Simulation summary

PET-MAD-S 1.6 (machine-learned potential) run on In4NPAs2 (space group P3m1) finished: formation energy from the elements = -0.15 eV/atom